DFT results

| compound | space group | theory | calculated smallest direct band-gap energy E$_g$,dir [eV] | calculated fundamental gap including spin–orbit effects [eV] | calculated minimum vertical band gap in the presence of SOC [eV] |
|---|---|---|---|---|---|
| SrHgBr$_4$ | I4$_1$/a, no. 88 | HSE06 | 3.33 | 3.17 | 3.17 |